Computed values

crystal & symmetry & system & method & result \\
\hline
CsRb2Hf3Ge3TaO16 & Cmc21 & (001) surface & DFT-r2SCAN & specific surface energy 0.7 J m-2 \\
Li₂CuTiO₄ & #12 & - & r2SCAN+U, with HSE06's ε∞ & highest zone-centre vibrational frequency including the LO shift 743 cm⁻¹; static birefringence Δn(0) 6.01 \\
La₂Ti₂SiO₉ & #12 & - & DFT-r2SCAN & calculated Kane parameter E_p for the transition across the lowest direct bandgap 0.00 eV \\
Tl₄RaSe₇ & #7 & - & r2SCAN+rVV10 & shear modulus of elasticity 6 GPa; Young's modulus (Y) 17 GPa \\
ZrSn2O6 & Pmn21 & - & DFT-r2SCAN & net magnetic moment μ 0.0 Bohr magnetons per atom \\
BaSr₃In₆Ga₂Ge₁₅ & #146 & - & DFT-r2SCAN & net magnetic moment μ 0.0 Bohr magnetons per atom \\
ilmenite-type ZnGeO₃ & #148 & - & DFT-r2SCAN & net magnetic moment μ 0.0 Bohr magnetons per atom \\
PF₃ & #205 & element: P & BSE on r2SCAN & BSE core-exciton binding energy of the first P K-edge peak 6.8 eV; linear dichroism in P K-edge XAS 0.00 Mb \\